## Hf-Fe-Rh compound Hf4Fe3Rh (Pmmm)
r²SCAN results
ΔEf: -0.34 eV/atom